Simulation summary

We ran r2SCAN, for the best-conducting or the mean polarisation on Ca$_{2}$RhO$_{4}$ in Cmce, No. 64 and found that its energy of the lowest plasmon for the best-conducting or the mean polarisation is 1.13 eV.
When LaSnF in P4/nmm, No. 129 is calculated with r2SCAN, for the best-conducting or the mean polarisation (remark: above a zero of ε1 at 2.81 eV that is too damped to count), the energy of the lowest plasmon for the best-conducting or the mean polarisation is 8.17 eV.